Q: What does mTASK give for WO3 (tungstic oxide) [Pbcm] (-0.75% uniaxial strain along [100])?
A: The calculated Eg (direct) is 2.394 eV.
Experimentally, unstrained WO3 (P21/c) has a smallest direct gap of 3.5 eV (direct optical gap, photoelectrochemical).

Q: What does LDA give for AlBNP [P3m1] (at 10 GPa)?
A: The calculated Eg (direct) is 1.563 eV.

Q: What does WC give for ZrTi2Ni3Si3 (zirconium titanium nickel silicide) [P3m1]?
A: The calculated energy band gap is 0.77 eV.

Q: What does r2SCAN+SOC give for WRh2 intermetallic [Immm]?
A: The density of electronic states g(E) within roughly 0.2 eV on either side of the Fermi level is 0.908 states/eV per atom and the mean Fermi speed is 4.070 10⁵ m/s.

Task: estimate the PET-OMAD-S+D3(BJ) (machine-learned potential) result for Sc2S3 (discandium trisulfide) [P-3m1].
Answer: atomic volume 19.6 Å³ per atom

Task: estimate the HSE06 result for SnTe (tin monotelluride) [Pnma] (at 4 GPa).
Answer: density of electronic states g(E) within roughly 0.2 eV on either side of the Fermi level 0.045 states/eV per atom

Task: estimate the HSE06 result for La2InSi (lanthanum indium silicide) [Fm-3m] (remark: doubtful: it includes the strain energy of another functional's geometry).
Answer: formation energy per atom -0.47 eV atom⁻¹

Task: estimate the r²SCAN result for Cr2Fe [Cmcm] (remark: doubtful).
Answer: formation energy per atom 0.34 eV atom⁻¹

Q: What does PET-OMat-S (machine-learned potential) give for K3Na6As2P [Immm] (-1.5% biaxial strain in the (010) plane)?
A: The lowest q = 0 optical phonon frequency ν_opt (minus sign if imaginary) is 50.36 cm-1.

Task: estimate the rigid-ion Morse (force field) result for post-perovskite magnesium metagermanate [Cmcm] (+1% biaxial strain in the (100) plane).
Answer: ΔE vs. the undeformed cell 2.333 meV/atom and mean in-plane stress σ∥ (positive = tensile) 3.906 GPa

Task: estimate the PBEsol result for RuCuAl4 intermetallic [P4/mcc].
Answer: atomic volume 15.4 Å³ per atom

Task: estimate the HISS result for BaSrAg2PAs [Imm2].
Answer: me* 0.10 m_e

Task: estimate the r²SCAN result for BaSrLa2F10 (barium strontium lanthanum fluoride) [C2].
Answer: maximum zone-centre phonon frequency ω_max of the modelled cell 422.6 cm-1

Q: What does r²SCAN give for LaBiRuAlO6 [R3] (at 12 GPa)?
A: The density of electronic states g(E) within roughly 0.2 eV on either side of the Fermi level is 0.388 states/eV per atom, the near-EF spin polarization is -99.83 % and the highest spin magnetic moment among all atomic sites is 0.634 μB.

Q: What does TASK give for CuAlGaS3Br [Cm] (+1.5% shear strain between [001] and [010])?
A: The calculated Eg (direct) is 2.021 eV.

Task: estimate the MACE-MPA-0 (machine-learned potential) result for Li2TeBr4I2 [I4/m] (remark: without LO-TO splitting).
Answer: highest Γ-point phonon frequency 247 cm-1

Q: What does MACE-MPA-0+D3(BJ) (machine-learned potential) give for In2GaAlAs3P [Cm] (+2% biaxial strain in the (001) plane, other dimensions held) (remark: without LO-TO splitting)?
A: The highest Γ-point phonon frequency is 329 cm-1.

Q: What does r2SCAN+D4 give for Ga2Se2S [Cm]?
A: The ΔH_mix relative to Ga2S3 (Cm) and Ga2Se3 (Cm) is 5.330 meV/atom.

Q: What does PBEsol give for AlBNAs [Pmm2] (remark: without LO-TO splitting)?
A: The highest Γ-point phonon frequency is 868 cm-1.

Task: estimate the HSE06 result for α-cobalt metal [P6_3/mmc] (+4.5% shear strain between [1-100] and [0001]) (remark: doubtful: it relaxed to a cell whose proportions differ from the given one's by over 8%).
Answer: lowest q = 0 optical phonon frequency ν_opt (minus sign if imaginary) -162.3 cm-1

Task: estimate the r2SCAN+D3(BJ) result for CsRb2MgBr5 (cesium rubidium magnesium bromide) [Immm].
Answer: lowest q = 0 optical phonon frequency ν_opt (minus sign if imaginary) 40.60 cm-1, ⟨ε∞⟩ 2.693 and directionally averaged long-wavelength refractive index 1.641

Task: estimate the PET-OMat-S (machine-learned potential) result for MgScIrNi intermetallic [F-43m].
Answer: formation energy per atom -0.56 eV atom⁻¹

Q: What does LDA give for HfSnGe2O8 [Cmm2] (remark: doubtful: it includes the strain energy of another functional's geometry)?
A: The formation energy per atom is -2.48 eV atom⁻¹.

Task: estimate the HISS result for L21 MnCo2Al (remark: doubtful).
Answer: atomic volume 13.8 Å³ per atom